Computed values

BaAg2O3 in Pmmn by r²SCAN => CIE 1976 lightness 71, a* value -3, b* 11, C* 12
Eu2Tc2O7 in Fd-3m by r²SCAN => CIE 1976 lightness 52, a* value -2, b* 0.00, C* 2